Compound	Case	Theory	Remark	log10 of the fractional coverage of physisorbed or chemisorbed intact molecules in equilibrium with the gas at 250 °C, not counting reactions
amorphous SiO2 with a methylated surface, used as a model of SiOCH, having 2.8 Si-CH3 and 1.4 OH per square nanometer	tricarbonyl(cycloheptatriene)molybdenum adsorbed, 1.45 nm² cell, gas at 10 Pa	transition-state theory on optB88-vdW//r²SCAN+rVV10	not checked against measurements; one patch of a glass that a learned potential made; the slab may have a lower form	-5.9